| Crystal | Symmetry | System | Method | Remark | Result |
|---|---|---|---|---|---|
| monoclinic ZnY$_{2}$O$_{4}$ | C2/m | (100) surface plane | r2SCAN meta-GGA | - | IP 6.63 eV |
| Zr3GeO8 | I-42m | - | an optimally tuned hybrid (PBE-based, with a spin-orbit correction) | - | excess of the minimum direct energy gap over E$_{g}$ as predicted by the optimally tuned hybrid 0.19 eV |
| orthorhombic La$_{5}$CO$_{4}$ | Immm | - | r2SCAN meta-GGA | - | net magnetic moment μ 0.00 μB per atom |
| orthorhombic TiBi$_{2}$O$_{5}$ | Cmc2$_{1}$ | - | HSE06 hybrid DFT | - | theoretical band gap E$_{g}$ 3.89 eV |
| orthorhombic Au$_{11}$Sr$_{3}$ | Immm | (013) surface plane | r2SCAN meta-GGA | - | work function Φ 3.19 eV |
| InHf4N3 | P63/mmc | - | r2SCAN meta-GGA | - | density 12.79 g/cc; signed distance to the hull of all other phases (positive above) 6 meV/atom; cohesion energy 6.80 eV per atom; density of states at the Fermi level 0.22 per eV per atom |
| tetragonal Hf$_{2}$La$_{2}$O$_{5}$S$_{2}$ | I4/mmm | - | Boltzmann equation in r2SCAN | - | κ$_{ph}$ anisotropy ratio (max/min, 300 K, r2SCAN-BTE) 2.45; κ$_{lat}$ along the lowest-conductivity axis (T = 300 K, BTE, r²SCAN) 4.86 W/(m·K); mean phonon Γ/ω (r2SCAN, 300 K) 1.6 %; average lattice thermal conductivity at room temperature from the Boltzmann transport equation with r2SCAN 9.55 W/(m·K) |
| Pb2ScSbO6 | C2/c | (110) surface | r2SCAN meta-GGA | perhaps lowered by a distortion | specific surface energy 1.08 J/m^2 |
| orthorhombic BeSiN2 | Pna21 | (210) surface | r2SCAN meta-GGA | may be polar | specific surface energy 2.79 J/m^2 |
| BiGaO3 | Pcca | - | Boltzmann equation in r2SCAN | - | relative coherence contribution to the lattice thermal conductivity at room temperature (BTE, r2SCAN) 15.50 %; κ$_{ph}$ anisotropy ratio (max/min, 300 K, r2SCAN-BTE) 2.13; κ$_{lat}$ along the lowest-conductivity axis (T = 300 K, BTE, r²SCAN) 1.88 W/(m·K); average phonon broadening relative to mode frequency at room temperature from the BTE with the r2SCAN functional 2.81 %; average lattice thermal conductivity at room temperature from the Boltzmann transport equation with r2SCAN 2.98 W/(m·K) |
| MgZn2S3 | Cmc21 | - | DD-RSH-CAM with spin-orbit coupling | - | theoretical band gap E$_{g}$ 4.63 eV |
| monoclinic V$_{2}$CrTe$_{4}$ | Cm | gap: HSE06, wavelength: 193, period: 100, width: 30, height: 150 | an index that was given by hand | with an index that was given by hand | wire-grid PER at 193 nm 16.4 dB; transmittance of the wire-grid polariser at a wavelength of 193 nm 28 %; refractive index n of the film at 193 nm 1.38; extinction coefficient k of the film at 193 nm 1.92 |